Computed values

Compound, Case, Functional, Remark, Result
zinc selenide (ZnSe), "hydrogen interstitial (H_{i}), μ_tot(q = 0) = 1 μB, μ_tot(q = -1) = 0 μB", HSE06, one charge is never the lowest (negative U); such energies were too low in their lab check, "classical (Franck-Condon) emission energy for radiative electron capture at charge 0 0.23 eV; vertical optical ionization energy, electron to the conduction band, initial charge state -1 2.05 eV; vertical emission energy for recombination of a valence band hole with the defect in charge state -1 0.37 eV; vertical photoionization energy for hole emission from charge state 0 2.19 eV"
gallium nitride (GaN), "magnesium–arsenic defect pair (MgGa–AsN), charge 0, spin 1/2, about C3v symmetry, nucleus: Ga with 4 N at 1.93 to 2.00 Å, 4.88 Å from the atom with the most spin, mean of 3 alike", DD-PBE0 on HSE06 geometries, the isotropic part lacks core polarization, isotropic hyperfine parameter a(⁶⁹Ga) -2.78 MHz; dipolar hyperfine coupling T(⁶⁹Ga) (A∥ = A_iso + 2T) 2.95 MHz